Calculated properties

We ran HSE06 on a freestanding sheet of Ge1 I2 and found that its E_vac − E_VBM is 6.50 eV. When a freestanding sheet of Mo1 Te4 W1 (+6% uniaxial strain along the shortest lattice vector, other dimensions fixed) is calculated with HSE03, the E_vac − E_VBM is 5.15 eV. We ran HSE06 on a sheet of GaSe and found that its E_vac − E_VBM is 5.96 eV. We ran PBE on a freestanding sheet of Mg1 S2 Sn1 (remark: doubtful) and found that its E_vac − E_VBM is 6.17 eV.